Calculated properties

With HLE17, we obtain for Ti2Cu3 (space group P4/nmm) (ε_biax = +1.2% in the (001) plane) a DOS within ~0.2 eV of EF of 0.554 states/eV per atom, a spin polarization around the Fermi energy of 4.18 % and a maximum site-projected spin moment of 0.826 μB.